Simulation summary

Q: What does r2SCAN+rVV10 give for trigonal VOSe [No. 156]?
A: The colour CIELAB (L*) is 69, the colour CIELAB (a*) is -4, the colour CIELAB (b*) is 3 and the colour CIELAB (C*) is 5.

Task: estimate the r2SCAN meta-GGA result for cubic AlCoSi [No. 216].
Answer: colour CIELAB (L*) 80, colour CIELAB (a*) 2, colour CIELAB (b*) 14 and colour CIELAB (C*) 14

Task: estimate the r2SCAN meta-GGA result for hexagonal Al3RuSc10 [No. 194].
Answer: colour CIELAB (L*) 80, colour CIELAB (a*) -1, colour CIELAB (b*) 5 and colour CIELAB (C*) 5

Task: estimate the r2SCAN meta-GGA result for tetragonal AlNi6Si [No. 123].
Answer: colour CIELAB (L*) 86, colour CIELAB (a*) -1, colour CIELAB (b*) 2 and colour CIELAB (C*) 3

Task: estimate the r2SCAN meta-GGA result for orthorhombic BaPF [No. 63].
Answer: colour CIELAB (L*) 65, colour CIELAB (a*) -2, colour CIELAB (b*) 36 and colour CIELAB (C*) 36

Task: estimate the r2SCAN meta-GGA result for monoclinic Al3Pt2Mg2 [No. 12].
Answer: colour CIELAB (L*) 80, colour CIELAB (a*) 1, colour CIELAB (b*) 3 and colour CIELAB (C*) 4

Task: estimate the r2SCAN meta-GGA result for orthorhombic SnNi2Y [No. 51].
Answer: colour CIELAB (L*) 79, colour CIELAB (a*) 0.00, colour CIELAB (b*) 4 and colour CIELAB (C*) 4

Q: What does r2SCAN meta-GGA give for tetragonal CoFe6V [No. 123]?
A: The colour CIELAB (L*) is 81, the colour CIELAB (a*) is 1, the colour CIELAB (b*) is 0.00 and the colour CIELAB (C*) is 1.